Calculated properties

| crystal | system | functional | remark | intensity-weighted centroid of the harmonic frequencies [cm^-1] | vibrational wavenumber in the harmonic approximation with hydrogen exchanged for deuterium [cm^-1] |
|---|---|---|---|---|---|
| α-cristobalite SiO2(101) with 4.9 single silanols per nm² | band of the rock of CH3 bonded to N (mixed with the antisymmetric N-C stretch of CH3 bonded to N; the 3rd highest in wavenumber of 3 such; 6 modes per cell) at the reacting site after the step B-O-H* + Hf(NMe2)4 → B-O-Hf(NMe2)3* + HNMe2 (earlier: BCl3 binds at O-H and loses Cl as HCl, then H2O replaces the grafted group's Cl with OH, releasing HCl (twice)), 1.6 nm² cell | r²SCAN+rVV10 | such values missed their lab check in r2SCAN+rVV10; the product may have lower forms | 1079 | 830 |